First-principles data

* the reaction CH3C(CH2)CH3* → CH3CCH3* + CH2* on Si-terminated tetragonal WSi2(112): RPBE//rev-vdW-DF2 forward activation barrier from the adsorbed reactant 1.58 eV, transition-state level on the energy profile, with the gas-phase reactant as zero 1.29 eV
* reaction Rh(acac)(CO)2* → Rh(CO)2* + acac* on Rh(111) precovered with 23.5 B per nm², 1.57 nm² cell, acac: acetylacetonate: optB88-vdW//rev-vdW-DF2 (remark: the same calculation in rev-vdW-DF2 missed its lab check on clean surfaces' barriers; the surface itself rearranges; the layer has a lower arrangement that the search missed; the saddle has no imaginary mode on a rigid slab; the search may have missed a lower arrangement of the layer) forward activation barrier from the adsorbed reactant 1.93 eV
* reaction Ni(CH3CH(CH2)CH3)Cl* → NiCl* + CH3CH(CH2)CH3* on Al/Ni-terminated NiAl(110): optB88-vdW//rev-vdW-DF2 (remark: the same calculation in rev-vdW-DF2 missed its lab check) forward activation barrier from the adsorbed reactant 0.68 eV
* the reaction Ru(cyclo[CCHCHCHCH])* → Ru* + cyclo[CCHCHCHCH]* on Ru(0001): optB88-vdW//rev-vdW-DF2 (remark: the same calculation in rev-vdW-DF2 missed its lab check) forward activation barrier from the adsorbed reactant 0.77 eV
* reaction cyclo[CH(SiH3)CHCHCHCH]* → cyclo[CH(SiH2)CHCHCHCH]* + H* on Si-terminated C49-TiSi2(021) (axes a < c < b): RPBE//rev-vdW-DF2 forward activation barrier from the adsorbed reactant 0.37 eV, transition-state level on the energy profile, with the gas-phase reactant as zero 0.25 eV
* reaction Rh(Me-amd)(CO)2* → Rh(CH3NC(CH3)NCH2)(CO)2* + H* on Al/Rh-terminated RhAl(110), Me-amd: N,N'-dimethylacetamidinate: optB88-vdW//rev-vdW-DF2 (remark: the same calculation in rev-vdW-DF2 missed its lab check) forward activation barrier from the adsorbed reactant 0.97 eV, transition-state level on the energy profile, with the gas-phase reactant as zero -2.08 eV
* the reaction Ti(NH)Cl* → Ti(NH)* + Cl* on N/Ti-terminated TiN(100): r2SCAN+rVV10//rev-vdW-DF2 (remark: the same calculation in rev-vdW-DF2 missed its lab check) forward activation barrier from the adsorbed reactant 1.54 eV
* bond cleavage in CH3NH* yielding CH3* and NH* on the Sc/Si-terminated (010) facet of ScSi (axes chosen so that c < a < b): optB88-vdW//rev-vdW-DF2 (remark: the same calculation in rev-vdW-DF2 missed its lab check) forward activation barrier from the adsorbed reactant 1.82 eV
* IrO3(ads) → IrO2(ads) + O(ads) on the Ir(211) surface: r2SCAN+rVV10//rev-vdW-DF2 (remark: the same calculation in rev-vdW-DF2 missed its lab check) forward activation barrier from the adsorbed reactant 0.43 eV
* dissociation of adsorbed Ta(HI)NI2 to adsorbed TaNI2 and HI on N-terminated ε-TaN(10-11): optB88-vdW//rev-vdW-DF2 (remark: the same calculation in rev-vdW-DF2 missed its lab check; the saddle is mainly another motion than the bond's breaking; further bonds break past the saddle) forward activation barrier from the adsorbed reactant 0.33 eV
* CH2CHCHCH* dissociation to CHCHCHCH* + H* over the hexagonal MoSi2(10-11) surface with Si termination: r2SCAN+rVV10//rev-vdW-DF2 (remark: the same calculation in rev-vdW-DF2 missed its lab check; the barrier may be far too high, as the path may not begin at the reactant's lowest pose) forward activation barrier from the adsorbed reactant 0.78 eV
* reaction SiH2N(CH3)2* → SiHN(CH3)2* + H* on Si-terminated ZrSi2(021) (axes c < a < b): rev-vdW-DF2 (remark: this method missed its lab check) forward activation barrier from the adsorbed reactant 0.45 eV
* reaction Mo(N(CH3)2)* → Mo(CH3NCH2)* + H* on Si-terminated Mo3Si(110): rev-vdW-DF2 (remark: this method missed its lab check; the barrier may be too low, as DFT didn't follow the whole path) forward activation barrier from the adsorbed reactant 0.87 eV
* elementary step MoO2(NH2)Br2* → MoO2(HBr)(NH)Br* on β-Mo2N(001) with Mo/N termination: optB88-vdW//rev-vdW-DF2 (remark: the same calculation in rev-vdW-DF2 missed its lab check; the top lies below the separated reactants or products) forward activation barrier from the adsorbed reactant 1.56 eV
* dissociation of cyclo[CH(SiCl2)CHCHCHCH]* into cyclo[CH(SiCl)CHCHCHCH]* and Cl* on the Si-terminated (011) surface of MnP-type RhSi (axes b < a < c): r2SCAN+rVV10//rev-vdW-DF2 (remark: the same calculation in rev-vdW-DF2 missed its lab check) forward activation barrier from the adsorbed reactant 0.49 eV
* the reaction PH2* → PH* + H* on Si-terminated PtSi(011) (axes b < a < c): rev-vdW-DF2 (remark: this method missed its lab check; the barrier may be too low, as DFT didn't follow the whole path) forward activation barrier from the adsorbed reactant 0.82 eV
* cyclo[C(CH2CH3)(SiI3)CHCHCHCH]* → cyclo[C(CH2CH3)(SiI2)CHCHCHCH]* + I* on Ru/Si-terminated CsCl-type RuSi(110): rev-vdW-DF2 (remark: this method missed its lab check) forward activation barrier from the adsorbed reactant 0.39 eV, transition-state level on the energy profile, with the gas-phase reactant as zero -1.03 eV
* reaction HI* → H* + I* on Si-terminated HfSi(210) (axes b < c < a): RPBE//rev-vdW-DF2 (remark: the saddle is mainly another motion than the bond's breaking) forward activation barrier from the adsorbed reactant 0.12 eV, transition-state level on the energy profile, with the gas-phase reactant as zero -0.16 eV
* the reaction Mo(N(CH3)2)* → Mo* + N(CH3)2* on Si-terminated Mo5Si3(110): rev-vdW-DF2 (remark: this method missed its lab check) forward activation barrier from the adsorbed reactant 1.36 eV
* the reaction Ta(CH3O)4* → Ta(CH3O)3* + CH3O* on Si-terminated TaSi2(10-12): rev-vdW-DF2 (remark: this method missed its lab check) forward activation barrier from the adsorbed reactant 0.69 eV
* the reaction AlCpCl* → Al(Cp)* + Cl* on Al-terminated RuAl(100): r2SCAN+rVV10//rev-vdW-DF2 (remark: the same calculation in rev-vdW-DF2 missed its lab check; the top lies below the separated reactants or products) forward activation barrier from the adsorbed reactant 0.31 eV
* reaction AlH2(dmap)* → AlH(dmap)* + H* on Al-terminated θ-CuAl2(001), dmap: 1-dimethylamino-2-propoxide: r2SCAN+rVV10//rev-vdW-DF2 (remark: the same calculation in rev-vdW-DF2 missed its lab check) forward activation barrier from the adsorbed reactant 0.72 eV, transition-state level on the energy profile, with the gas-phase reactant as zero -1.81 eV
* CH3CH(ads) → CH3(ads) + CH(ads) on NiSi(010) (Ni–Si termination, axis order b < a < c): rev-vdW-DF2 (remark: this method missed its lab check; the surface itself rearranges) forward activation barrier from the adsorbed reactant 1.69 eV
* the reaction SiHCl3* → SiHCl2* + Cl* on Co(0001): rev-vdW-DF2 (remark: this method missed its lab check; it probably has a faster way to split; the saddle is mainly another motion than the bond's breaking; a reactant or product has no intact minimum; further bonds break past the saddle) forward activation barrier from the adsorbed reactant 0.38 eV, transition-state level on the energy profile, with the gas-phase reactant as zero -0.03 eV
* reaction Al(N(CH3)2)(Cp)* → Al(N(CH3)2)* + (Cp)* on Al-terminated Al3Ti(110): r2SCAN+rVV10//rev-vdW-DF2 (remark: the same calculation in rev-vdW-DF2 missed its lab check; the saddle has no imaginary mode on a rigid slab) forward activation barrier from the adsorbed reactant 1.07 eV
* AlHCl* → AlCl* + H* on Al/Ir-terminated IrAl(110): r2SCAN+rVV10//rev-vdW-DF2 (remark: the same calculation in rev-vdW-DF2 missed its lab check; a bond is so stretched that an adsorbate may be little more than its pieces) forward activation barrier from the adsorbed reactant 0.14 eV
* decomposition of adsorbed SiH to H and Si adatoms over nickel-terminated delta-Ni2Si(100) (lattice constants ordered b < a < c): rev-vdW-DF2 (remark: this method missed its lab check) forward activation barrier from the adsorbed reactant 0.22 eV
* CCCHCC* → CCCCC* + H* on Al/Co-terminated CoAl(110): rev-vdW-DF2 (remark: this method missed its lab check) forward activation barrier from the adsorbed reactant 1.65 eV
* surface decomposition of SiCl3* to SiCl2* + Cl* on the Si termination of NbSi2(10-12): optB88-vdW//rev-vdW-DF2 (remark: the same calculation in rev-vdW-DF2 missed its lab check) forward activation barrier from the adsorbed reactant 0.15 eV
* CH2C(ads) → CH2(ads) + C(ads) on Pt(111): RPBE//rev-vdW-DF2 forward activation barrier from the adsorbed reactant 2.11 eV
* acetylacetonate detachment step on Al–Sc-terminated Al3Sc(111) (Al(CH3CH(CH2)CH3)2(acac)* → Al(CH3CH(CH2)CH3)2* + acac*), acac: acetylacetonate: optB88-vdW//rev-vdW-DF2 (remark: the same calculation in rev-vdW-DF2 missed its lab check; DFT didn't follow the whole path) forward activation barrier from the adsorbed reactant 0.36 eV, transition-state level on the energy profile, with the gas-phase reactant as zero -1.36 eV
* fragmentation of a C6 chain adsorbed on Si-terminated CoSi2(111) into surface-bound CCCCC and adsorbed atomic carbon, chain-C6: a chain of bare carbon atoms: rev-vdW-DF2 (remark: this method missed its lab check; the surface itself rearranges) forward activation barrier from the adsorbed reactant 1.29 eV